DFT results

We ran vdW-DF2 on beta-Ga2O3 (100) (11.9 Å film) (remark: doubtful: it includes the strain energy of another functional's geometry) and found that its γ_surf is 0.48 J m⁻². We ran PBEsol on substitutional nitrogen on the oxygen site (N_O) (next to 1 Si) in Hf2GeSiO8 (space group I-4m2) (3.12% N) and found that its cell parameter a is 6.643 Å, its c lattice constant is 6.114 Å, its avg. dopant–NN distance is 1.723 Å and its per-atom volume change ΔV/V0 is 0.458 %. We ran PET-OMat-S+D3(BJ) (machine-learned potential) on substitutional bismuth on the selenium site (Bi_Se) in SnSSe (space group P3m1) (under -1.2% of biaxial strain in the (0001) plane, 1 in 9) and found that its substitution energy E_sub is 1.61 eV. We ran PET-MAD-S 1.6 (machine-learned potential) on ordered Mg0.75Zn0.25Se (space group P-43m) and found that its B0 is 51 GPa. We ran LDA on the (100) surface of GeSiN2O (space group P21) (19.2 Å film) and found that its electron affinity χ is 4.01 eV. We ran PBE on the (110) surface of Co (space group Fm-3m) (6.1 Å film) (remark: doubtful: it includes the strain energy of another functional's geometry) and found that its γ_surf is 3.26 J m⁻². Measurements on Co (Fm-3m) find a mean surface energy of 2.282 J/m² (high temperature, near melting point). We ran MACE-MPA-0 (machine-learned potential) on MgSiO3 (space group C2/m) and found that its B0 is 124 GPa. When MgSiO3 (perovskite) is measured, the bulk modulus is 264 GPa (single crystal, adiabatic, aggregate average, Brillouin spectroscopy). We ran PBEsol on NaMoO2 (11-20) (space group R-3m) (8.5 Å film) and found that its N(E) within ~0.2 eV of EF is 0.368 states/eV per atom. We ran PBE on the (001) surface of ZrGeO4 (space group I41/a) (10.7 Å film) and found that its γ_surf is 0.85 J m⁻². When Cd2HgTe3 (space group Pm) is calculated with PET-OMAD-S (machine-learned potential), the E_form is -0.30 eV per atom. We ran SevenNet-l3i5 (machine-learned potential) on YLuTa2O8 (space group P2) and found that its B0 is 78 GPa. We ran LDA on K5Ba2Sb3 (100) (space group I4/mmm) (11.6 Å film) and found that its γ_surf is 0.43 J m⁻². When beta-Si3N4 (0001) (space group P63/m) (5.8 Å film) is calculated with PBEsol+D3(BJ), the ionisation energy is 6.11 eV. When Y2PBrCl2 (space group Pmmm) is calculated with MACE-MPA-0 (machine-learned potential), the B0 is 51 GPa. We ran PBE on B2AsSb (space group P-4m2) (remark: doubtful: the k-points may have missed a band edge, or a crossing of bands) and found that its computed widest gap in the density of states around EF is 0.909 eV and its computed energy of the lowest unoccupied state relative to the highest occupied state is 0.909 eV. When substitutional cadmium on the aluminum site (Cd_Al) (site 2 of 2) in ScGaAl2N4 (space group Pm) (1 in 8) is calculated with LDA (remark: doubtful: the moment doesn't fit the electron count, so bands are partly filled on this k-mesh), the computed widest gap in the density of states around EF is 2.595 eV and the computed energy of the lowest unoccupied state relative to the highest occupied state is 0.000 eV.